DD-PBE0 on HSE06 geometries gives a Ga–vacancy defect pair (Ga(Al)–V(N)) in AlN (charge -2, spin 1/2, about Cs symmetry, nucleus: Al with 3 N at 1.94 to 1.96 Å, 2.71 Å from the atom with the most spin, mean of 2 alike) (remark: the isotropic part lacks core polarization) an isotropic component of the aluminum-27 hyperfine interaction of 337 MHz and a b(²⁷Al) = (A_∥ − A_iso)/2 of 19.7 MHz.
HSE06 gives Ca on Al's site next to Zr on Al's site in α-Al2O3 [R-3c] (charge +2, spin 1, about C1 symmetry, nucleus: Al with 6 O at 1.79 to 2.16 Å, 2.16 Å from the atom with the most spin) (remark: the isotropic part lacks core polarization) an isotropic component of the aluminum-27 hyperfine interaction of -12.2 MHz and a b(²⁷Al) = (A_∥ − A_iso)/2 of 0.27 MHz.